Calculated properties

InBN₂ (space group P4̄m2, #115) by HSE -> calculated energy gap 1.98 eV
B₂NP (space group P4̄m2, #115), -1.5% biaxial strain in the (001) plane, other dimensions held by PBE0@PBE -> calculated energy gap 2.68 eV
ceria (CeO₂), +2% uniaxial strain along [111], other dimensions held by HSE -> calculated energy gap 3.51 eV [lab value: unstrained CeO2 (Fm-3m): band gap 3.2 eV (approximate value)]
zinc-blende CdS (space group F4̄3m, #216), +3.6% uniaxial strain along [111] by rSCAN -> calculated energy gap 1.29 eV [lab value: unstrained CdS (sphalerite, F-43m): band gap 2.42 eV (298 K)]
AuCu3-type In₃Sc by WC -> calculated energy gap 0.00 eV
Ge3Si (space group P3m1), -3% biaxial strain in the (0001) plane by r²SCAN -> calculated energy gap 0.20 eV
zinc-blende GaSb (space group F4̄3m, #216), -1% uniaxial strain along [001] by PBE0 -> calculated energy gap 1.62 eV [lab value: unstrained GaSb (cubic, F-43m): band gap 0.7 eV (300 K)]
LuCu2Si2 (space group I4/mmm) by GGA-PBE -> calculated energy gap 0.00 eV [lab value: band gap 0 eV (a metal, no gap)]